compound & case & method & remark & result \\
\hline
vacancy of Sn beside a vacancy of S in free-standing monolayer 1T-SnS2 & - & dielectric-dependent range-separated hybrid r2SCAN & a further charge may be stable & stable charge state at midgap Fermi level 0.00 e; highest thermodynamically stable charge state 2 e; most negative stable charge state -2 e \\
methylated amorphous SiO$_{2}$ as a model for SiOCH, with 2.8 Si–CH$_{3}$ nm⁻² and 1.4 OH nm⁻² & (benzene)(1,3-cyclohexadiene)ruthenium adsorbed on a full inhibitor layer of (dimethylamino)trimethylsilane (bound by SiMe3(NMe2) + H* → SiC3H9* + C2H7N; 0.7 per nm²), A = 1.45 nm² per cell & r2SCAN+rVV10 & not checked against measurements; one patch of a glass that a learned potential made; the slab may have a lower form & energy of molecular adsorption, with negative values meaning bound -0.63 eV \\